First-principles data

[optB88-vdW] Hf₂ZrS₆ [#164], under +3% shear between [112̄0] and [11̄00]: hole mass (harmonic mean over directions) = 0.699 m_e, energy relative to the unstrained cell = 3.761 meV/atom, shear stress = 1.823 GPa
[GGA-PBEsol] KMgSb [#129], under biaxial strain of -4.5% in the (110) plane, other dimensions fixed: hole mass (harmonic mean over directions) = 0.493 m_e
[GGA-PBE] BiSbI6, sheet, +2% uniaxial strain along a shortest lattice vector (remark: doubtful): hole mass (harmonic mean over directions) = 3.054 m_e
[GGA-PBE] Pb₃HgS₂Se₂ [#8]: hole mass (harmonic mean over directions) = 0.523 m_e